Computed values

[r2SCAN] rhombohedral Cd6ZnTe7 [R3m, no. 160]: ρ = 5.649 g/cm3, average nearest-neighbour interatomic distance = 2.797 Å, unit-cell parameter a = 4.590 Å, cell parameter along the c axis = 78.94 Å, average distance from the Te site to its 4 nearest neighbors = 2.814 Å
[r²SCAN+D3(BJ)-ATM] inverse spinel cadmium stannate [Imma, no. 74]: energy difference ΔE with respect to the Pbam phase = 36.03 meV/atom
[LDA] monoclinic Ag3BiS2Te2 [C2, no. 5]: calculated E_gap = 0.0 eV
[PBEsol] Ti3Mo [Immm]: lowest ω_opt(Γ) (< 0 if imaginary) = 84.20 1/cm